## CuAuBr<sub>4</sub> (P31m, trigonal)
DFT-HSE06 results
computed minimum direct band gap: 1.34 eV

## Mo<sub>2</sub>TcO<sub>8</sub> (C2/m, monoclinic)
HSE06+D3 results
computed minimum direct band gap: 2.56 eV
ρ<sub>calc</sub>: 4.61 g cm⁻³

## Cs<sub>2</sub>HfTe<sub>3</sub> (Cmcm, orthorhombic)
DFT-HSE06 results
computed minimum direct band gap: 1.68 eV

## Ba3WO6 (P21/c)
DFT-r2SCAN results
computed minimum direct band gap: 3.39 eV

## K<sub>3</sub>ZnH<sub>5</sub> (I4/mcm, tetragonal)
DFT-HSE06 results
computed minimum direct band gap: 4.83 eV
ρ<sub>calc</sub>: 1.97 g cm⁻³
energy above the lowest-energy combination of other phases: 0 meV/atom

## double perovskite Cs<sub>2</sub>BiInBr<sub>6</sub> (Fm-3m, cubic)
DFT-HSE06 results
computed minimum direct band gap: 1.02 eV

## Li<sub>4</sub>BeTeBr<sub>4</sub> (P3m1, trigonal)
DFT-HSE06 results
computed minimum direct band gap: 3.86 eV

## monoclinic Y2O3 (C2/m)
DFT-HSE06 results
computed minimum direct band gap: 5.83 eV
observed: Y2O3 (Ia-3): band gap 5.6 eV (approximate value)

## KBa<sub>4</sub>Sb<sub>3</sub>O (I4/mcm, tetragonal)
DFT-PBE results
computed minimum direct band gap: 1.09 eV

## CaO<sub>3</sub>(BrO<sub>3</sub>) (P2<sub>1</sub>/m, monoclinic)
DFT-HSE06 results
computed minimum direct band gap: 3.33 eV

## Rb2TiO3 (Cmcm)
DFT-HSE06 results
computed minimum direct band gap: 5.23 eV

## PbCdIn2Te4 (C2)
DFT-HSE06 results
computed minimum direct band gap: 1.42 eV

## PbOs<sub>2</sub>O<sub>6</sub> (Pnma, orthorhombic)
DFT-r2SCAN results
computed minimum direct band gap: 0.67 eV

## TlGaTe<sub>2</sub> (I4/mcm, tetragonal)
DFT-HSE06 results
computed minimum direct band gap: 0.90 eV

## LiCr<sub>3</sub>O<sub>8</sub> (C2/m, monoclinic)
r²SCAN+U results
computed minimum direct band gap: 1.91 eV

## scheelite-type CaZnF<sub>4</sub>
DFT-HSE06 results
computed minimum direct band gap: 7.84 eV

## Ca<sub>2</sub>LuF<sub>7</sub> (Cmme, orthorhombic)
DFT-r2SCAN results
computed minimum direct band gap: 6.86 eV

## Li4TeO5 (P-1)
DFT-HSE06 results
computed minimum direct band gap: 5.22 eV
computed band gap in the presence of spin-orbit coupling: 5.07 eV
ρ<sub>calc</sub>: 4.28 g cm⁻³
energy above the lowest-energy combination of other phases: -34 meV/atom

## Rb<sub>2</sub>HgF<sub>4</sub> (P4/mmm, tetragonal)
DFT-HSE06 results
computed minimum direct band gap: 4.38 eV
ρ<sub>calc</sub>: 5.64 g cm⁻³
energy above the lowest-energy combination of other phases: 42 meV/atom

## TlVO<sub>3</sub> (Cm, monoclinic)
DFT-HSE06 results
computed minimum direct band gap: 3.32 eV

## CsAgC2 (P4/mmm)
DFT-r2SCAN results
computed minimum direct band gap: 2.61 eV

## NaMgAlF<sub>6</sub> (P321, trigonal)
PBE0 results
computed minimum direct band gap: 10.36 eV
ρ<sub>calc</sub>: 3.10 g cm⁻³
energy above the lowest-energy combination of other phases: 25 meV/atom

## rutile MnO<sub>2</sub>
r²SCAN+rVV10 results
computed minimum direct band gap: 1.06 eV
observed: band gap 0.26 eV (β)

## NaZnP (F-43m, cubic)
DFT-PBE results
computed minimum direct band gap: 0.49 eV

## SrSiTeO<sub>6</sub> (P-31c, trigonal)
DFT-HSE06 results
computed minimum direct band gap: 5.57 eV

## Ba4MnNbO8 (Cmmm)
r²SCAN+U results
computed minimum direct band gap: 1.65 eV

## LuAgF<sub>4</sub> (P-6, hexagonal)
DFT-HSE06 results
computed minimum direct band gap: 4.52 eV
ρ<sub>calc</sub>: 7.81 g cm⁻³
energy above the lowest-energy combination of other phases: 17 meV/atom

## Ca(OH)<sub>2</sub> (Pmn2<sub>1</sub>, orthorhombic)
r²SCAN+D3 results
computed minimum direct band gap: 4.91 eV

## LiSr2SiO4F (P21/m)
DFT-HSE06 results
computed minimum direct band gap: 6.81 eV

## Na<sub>3</sub>BN<sub>2</sub> (P4<sub>2</sub>/mnm, tetragonal)
DFT-PBE results
computed minimum direct band gap: 1.72 eV

## Ba4Mg2Fe2O11 (Amm2)
DFT-HSE06 results
computed minimum direct band gap: 1.11 eV

## Cs4Ni3RhO8 (Amm2)
DFT-r2SCAN results
computed minimum direct band gap: 0.13 eV